DFT results

DFT (r2SCAN) predicts that F at the Σ11 (113)[1-10] symmetric tilt grain boundary in fcc Cu (one solute atom per 0.85 nm²) (remark: this method missed its lab check) has an E_seg,min (from a bulk Cu substitutional site, negative if bound) of -0.47 eV. hybrid DFT (HSE06) gives Ba₃Sn₅ in Cmcm (r2SCAN structure, axes b < a < c) an average carrier speed at the Fermi level of 4.13 ×10⁵ m/s.